Simulation summary

[r²SCAN+rVV10] amorphous HfO2 with 6.7 OH per nm², reaction O-[C4H12NSi]* + Hf(OiPr)4 → O-Hf(OiPr)3* + [C4H12NSi]OiPr (Hf(OiPr)4 = tetraisopropoxohafnium) at a full inhibitor layer of bis(dimethylamino)dimethylsilane (bound by SiMe2(NMe2)2 + H* → SiC4H12N* + C2H7N; 1.7 per nm²), less one molecule per cell,, 1.19 nm² cell (remark: one patch of a glass that a learned potential made): reacting Si-O distance at the transition state (shorter of two) = 1.79 angstrom, TS Si···O distance, longer reacting contact = 2.00 angstrom, reacting Hf-O distance at the transition state (shorter of two) = 2.11 angstrom, TS Hf···O distance, longer reacting contact = 2.18 angstrom
[r²SCAN+rVV10] OH-terminated amorphous Al2O3 (7.2 OH nm⁻²), reaction O-[C3H9Si]* + MoO2(acac)2 → O-MoO(acac)2(O[C3H9Si])* (MoO2(acac)2 = bis(acetylacetonato)dioxomolybdenum) at a full inhibitor layer of (dimethylamino)trimethylsilane (bound by SiMe3(NMe2) + H* → SiC3H9* + C2H7N; 2.7 per nm²), supercell area of 1.11 nm² (remark: one patch of a glass that a learned potential made; the slab has a lower form): reacting Si-O distance at the transition state (shorter of two) = 1.73 angstrom, TS Si···O distance, longer reacting contact = 2.04 angstrom, dTS(Mo–O), reacting atoms = 2.38 angstrom